## bare Pt(111), reaction Hf(OiPr)4 → Hf(OiPr)3* + OiPr* (Hf(OiPr)4 = tetraisopropoxohafnium), 1.67 nm² cell
optB88-vdW//r2SCAN+rVV10 results
remark: r2SCAN+rVV10 missed its lab check on barriers; its electronic state is in doubt; the saddle may be that of another motion
ΔE‡ (from the adsorbed state): 0.76 eV
transition-state energy relative to the separated reactants: -1.82 eV

## H-covered Si0.5Ge0.5(100)-(2×1) in which both atoms of every dimer carry one H each, reaction MoO2Cl2 → MoO2Cl* + Cl* (opening one of the surface's Si-Ge bonds), surface cell area 1.22 nm²
rev-vdW-DF2//r2SCAN+rVV10 results
remark: r2SCAN+rVV10 missed its lab check on barriers; one random arrangement of the alloy
ΔE‡ (from the adsorbed state): 1.39 eV
transition-state energy relative to the separated reactants: 1.01 eV

## bare W(110), reaction C8H18O3P* + H2 → OctPO3H2 + H* at a full inhibitor layer of octylphosphonic acid (bound by OctPO3H2 → PC8H18O3* + ½ H2; 5.4 per nm²), 1.48 nm² cell
optB88-vdW//r2SCAN+rVV10 results
remark: r2SCAN+rVV10 missed its lab check on layers' densities and losses
ΔE‡ (from the adsorbed state): 1.05 eV
transition-state energy relative to the separated reactants: 1.03 eV
reaction energy with the products still adsorbed, referenced to the separated reactants: 0.97 eV
reaction energy including product desorption, relative to the separated reactants: 3.16 eV
desorption energy of the gaseous by-product: 2.19 eV

## Mo(cht)(CO)3-dosed a-Ta2O5, 4.7 OH/nm², i.e. Mo(cht)(CO)3 → Mo(cht)(CO)2* + CO, reaction Mo(cht)(CO)2* + H2 → Mo(cht)(CO)(H2)* + CO, surface cell area 1.27 nm²
r2SCAN+rVV10 results
remark: not checked against measurements; one patch of a glass that a learned potential made; the ligand could probably leave far faster unaided; the slab has a lower form
ΔE‡ (from the adsorbed state): 1.93 eV
transition-state energy relative to the separated reactants: 1.78 eV

## a-Si3N4 with an areal density of 4.3 per nm² for NH2 and 4.3 per nm² for NH, reaction [C5H7O2]* + Mo(C6H6)2 → [C5H7O2]Mo(C6H6)* + C6H6 at a full inhibitor layer of acetylacetone (enol) (bound by Hacac + NH2* → C5H7O2* + NH3; 3.4 per nm²), surface cell area 1.16 nm²
HSE06-D3(BJ)//r2SCAN+rVV10 results
remark: not checked against measurements; from a constrained structure, not a true saddle; its edge-sharing tetrahedra may be unusually reactive; one patch of a glass that a learned potential made; the slab has a lower form; the top may be a constrained point on the way into the layer
ΔE‡ (from the adsorbed state): 1.97 eV

## clean (110) facet of Mo, reaction C3H9Si* → CH3* + C2H6Si* at a full inhibitor layer of (diethylamino)trimethylsilane (bound by SiMe3(NEt2) → C4H10N* + SiC3H9*; 1.3 per nm²), surface cell area 1.54 nm²
rev-vdW-DF2//r2SCAN+rVV10 results
remark: r2SCAN+rVV10 missed its lab check on layers' densities and losses
activation barrier: 0.45 eV

## amorphous Si2N2O with 1.7 NH2, 3.4 OH and 3.4 NH per nm², reaction O-H* + Ru(dmbd)(CO)3 → O-Ru(CO)3(dmbd·H)* (Ru(dmbd)(CO)3 = tricarbonyl(2,3-dimethylbutadiene)ruthenium), 1.18 nm² cell
optB88-vdW//r2SCAN+rVV10 results
remark: r2SCAN+rVV10 missed its lab check on barriers; its edge-sharing tetrahedra may be unusually reactive; one patch of a glass that a learned potential made; the slab has a lower form
ΔE‡ (from the adsorbed state): 2.08 eV
transition-state energy relative to the separated reactants: 1.10 eV

## clean (0001) facet of Co, reaction Hf(NEtMe)4 → Hf(NEtMe)3* + NEtMe* (Hf(NEtMe)4 = tetrakis(ethylmethylamido)hafnium), surface cell area 1.47 nm²
rev-vdW-DF2//r2SCAN+rVV10 results
remark: r2SCAN+rVV10 missed its lab check on barriers; from a constrained structure, not a true saddle
ΔE‡ (from the adsorbed state): 0.31 eV
transition-state energy relative to the separated reactants: -1.77 eV

## OH-terminated amorphous Al2O3 (7.2 OH nm⁻²), reaction MoCl5 → MoCl4* + Cl* at a full inhibitor layer of FC6H4NH2 (bound by FC6H4NH2 + OH* → C6H5NF* + H2O; 3.6 per nm²), surface cell area 1.11 nm²
r2SCAN+rVV10 results
remark: not checked against measurements; an unconfirmed saddle; one patch of a glass that a learned potential made; the adsorbed precursor is ionized, so this holds only at about one per cell; the slab has a lower form
ΔE‡ (from the adsorbed state): 1.28 eV

## bare TiN(100), reaction C2H5S* → C2H4 + SH* at a full inhibitor layer of diethyl disulfide (bound by Et2S2 → 2 C2H5S*; 2.8 per nm²), 1.78 nm² cell
rev-vdW-DF2//r2SCAN+rVV10 results
remark: r2SCAN+rVV10 missed its lab check on layers' densities and losses; a lower path may exist
activation barrier: 2.05 eV

## Si(100)-(2×1), with one NH2 and one H on each dimer, and every NH2 on the same side of the row, reaction N-H* + HfCp(NMe2)3 → N-Hf(NMe2)3* + CpH (HfCp(NMe2)3 = (cyclopentadienyl)tris(dimethylamido)hafnium), 1.18 nm² cell
optB88-vdW//r2SCAN+rVV10 results
remark: r2SCAN+rVV10 missed its lab check on barriers; a higher saddle may lie on the way; crowded by its periodic images
ΔE‡ (from the adsorbed state): 1.43 eV
transition-state energy relative to the separated reactants: 0.51 eV

## clean (110) facet of Cu, reaction RuO4 → RuO3* + O*, surface cell area 1.08 nm²
rev-vdW-DF2//r2SCAN+rVV10 results
remark: r2SCAN+rVV10 missed its lab check on barriers
ΔE‡ (from the adsorbed state): 0.37 eV
transition-state energy relative to the separated reactants: -2.98 eV